Crystal & System & Functional & Remark & Ru 3d5/2 binding energy (referenced to the Fermi level, calibrated to one measured line) [eV] & Ru 3d5/2 chemical shift referenced to the substrate's own Ru 3d5/2 line [eV] \\
\hline
bare Ru(0001) & surface Ru atom (bonded to 9 Ru, and to Cl of the adsorbate; level with the adsorbate-free surface's top heavy atom; one of 4 alike) beside the adsorbed product of the step WCl5 → WCl4* + Cl*, coverage 0.99 per nm² & PBEsol ΔSCF on r2SCAN+rVV10 geometries & its lab check passed, but had no case like this; the product may have lower forms & 279.76 & -0.23 \\